Simulation summary

[DFT-r2SCAN] LiF (space group Fm-3m), (211) surface, 15.5 Å slab, with a stepped cut in a cell of 5.64 × 6.91 Å (remark: the clean faces are a reconstruction, which may need heat to form; may be a surface state): binding energy of the highest occupied state relative to the vacuum level = 8.30 eV